Calculated properties

ZrF₄ (amorphous), reaction Zr* + 4 F* + 3 Hacac(g) → Zr vacancy + ZrF(acac)3(g) + 3 HF(g) at a top Zr atom (originally bonded to 6 F), 1.39 nm² cell
functional: rev-vdW-DF2//r2SCAN+rVV10
remark: r2SCAN+rVV10 missed its lab check on which materials etch; one site of one small amorphous model
total reaction energy per atom removed: 2.49 eV

P/Rh(100) (single adatom)
functional: RPBE
remark: not checked against measurements
adatom adsorption energy E_ads (gas-phase atom as zero, negative if bound): -5.835 eV

iridium monosilicide (IrSi) (Pnma), interstitial W atom
functional: r²SCAN
q_Bader(W): 0.38 e
local magnetic moment on W: 0 Bohr magnetons
Ω_rel: 24.2 Å³
d_min(W-Si): 2.33 angstrom
d_min(W-Ir): 2.47 angstrom

amorphous In-Zn mixed oxide with a molar In-to-Zn ratio of 2:1, O atom (bonded to 2 In and 2 Zn at 1.97 to 2.24 Å), defect-free, quenched sample 3
functional: LAK on r2SCAN geometries
remark: such values missed their lab check; a learned potential made the glass; the sign means little, as η is near 1
¹⁷O C_Q: 1.75 MHz

amorphous Al₂O₃ with 7.2 OH groups/nm², surface O atom (bonded to 2 Al, and to Zn of the adsorbate; 2.2 Å below the adsorbate-free surface's top heavy atom) beside the adsorbed product of the step O-H* + ZnEt2 → O-ZnEt* + C2H6, coverage 0.90 per nm²
functional: r2SCAN on r2SCAN+rVV10 geometries
remark: one small patch, and a learned potential made the glass; the surface is metastable, as it has a lower form; the product may have lower forms
Bader atomic charge q(O) in the electronic ground state: -1.56 e
QTAIM charge of O in the presence of the core hole, including the hole's charge: -0.91 e

ZrO₂:(Si,Sn) in the polar Pca2₁ phase, on 3.12% and 3.12% of cation sites respectively, stress-free, one quasi-random Zr30SiSnO64 cell
functional: LDA
remark: not checked against measurements
average high-frequency dielectric constant ε∞: 5.43

wurtzite ZnO (P63mc), Cu on Zn's site, charge +1, 2 unpaired electrons, no free-carrier scattering, averaged over directions
functional: PBEsol (partly with r2SCAN force constants) + T-matrix and Boltzmann transport
remark: the same calculation in r2SCAN missed its lab check on dopants that give free carriers; the defect's scattering is probably a little low; leaves out scattering by the defect's spin or reorientation; the change in the bonds probably reaches beyond the atoms calculated; from a small supercell, whose images affect the defect strongly; sensitive to a small gap between the defect's levels
number density of defects degrading the 300 K lattice thermal conductivity by 10%: 3.5e+19 cm^-3
number density of defects degrading the 300 K lattice thermal conductivity by 50%: 5.3e+20 cm^-3

hydroxylated m-HfO₂(1̄11) with 2.3 terminal and 2.3 bridging OH groups per nm², band of the bend of OH bonded to two Hf (the higher in wavenumber of 2 such; one mode per cell) at the reacting site before the step O-H* + Ru(EtCp)(dmpd) → O-Ru(EtCp)* + Hdmpd (dmpd = 2,4-dimethylpentadienyl), 1.3 nm² cell
functional: GGA-PBEsol
remark: such values missed their lab check in r2SCAN+rVV10
harmonic wavenumber: 1147 cm-1

decomposition of *CH₃OH to *CH₃ and *OH on CH₂CHCHCH₂-modified Ru(0001) (CH₂CHCHCH₂ coverage 2.0 nm⁻²), 1.02 nm² cell
functional: RPBE//rev-vdW-DF2
remark: a structure isn't fully relaxed; a lower path, on which other bonds change too, may exist
reverse Ea relative to isolated adsorbed products: 1.62 eV
saddle-point energy with respect to the gaseous reactant: 1.38 eV

4H-SiC(112̄0) with 7.5 HBr nm⁻² adsorbed on the initially clean surface, removal of one surface atom as SiBr4(g), 1.07 nm² cell
functional: HSE06//r2SCAN+rVV10
remark: not checked against measurements; an upper bound
removal energy at the easiest site found, with any ligands taken from the surface: 7.75 eV

gaseous TeHPh, name: hydrido(phenyl)tellurium
functional: G0W0@ωB97X-D3(BJ)//ωB97X-D3(BJ)
remark: not checked against measurements
negative of the energy of occupied level 14 relative to vacuum, counted from the highest, degenerate levels grouped: 20.3 eV
negative of the energy of occupied level 15 relative to vacuum, counted from the highest, degenerate levels grouped: 23.7 eV
negative of the energy of occupied level 16 relative to vacuum, counted from the highest, degenerate levels grouped: 26.5 eV

unpassivated Si(100) reconstructed into asymmetric dimers with p(2×2) periodicity, band of the Si-O stretch of O bonded to Mo and Si (one mode per cell) at the reacting site after the step MoO2Cl2 → MoO2Cl* + Cl*, 1.2 nm² cell
functional: GGA-PBEsol
remark: not checked against measurements; the product may have lower forms
surface-normal component of the infrared intensity per cell: 13 km/mol

the aqueous equilibrium [Hg(NO3)(H2O)5]⁺ ⇌ [Hg(NO3)(OH)(H2O)3] + H2O + H⁺, ligand, in any protonation state: nitrate
functional: PBE0-D3(BJ)/SMD//B3LYP-D4 with 12 explicit outer waters
remark: the same calculation in ωB97M-V/SMD missed its lab check; the method's mean absolute error on like measurements is 2.2 log units
negative base-10 logarithm of the acid dissociation constant at 25 °C: 4.4

zirconium carbide (ZrC) (Fm3̄m), Ni-on-Zr substitution
functional: r²SCAN
q_Bader(Ni): 0.71 e
local magnetic moment on Ni: 0 Bohr magnetons
Ω_rel: -6.4 Å³
d_min(Ni-C): 2.32 angstrom

cubic ZnS (F-43m) with Br on 6.25% of the S sites (1.6×10²¹ cm⁻³), periodic array of neutral dopants, at the undoped r2SCAN lattice, no spin-orbit coupling
functional: r²SCAN
remark: not checked against measurements
free electrons per dopant: 1

the gas-phase ion-pair formation e⁻ + ZrCl2(NMe2)2 → ZrCl2(NMe2)⁻ + NMe2⁺ (rearranged) + e⁻
functional: ωB97M-V//ωB97X-D3(BJ)
remark: not checked against measurements
thermodynamic threshold energy at 0 K: 8.71 eV